DFT results

r²SCAN+rVV10 gives CoFeH<sub>2</sub>O<sub>4</sub> (P2<sub>1</sub>/c, #14) a shear modulus of 117 GPa and a Young's modulus of 294 GPa.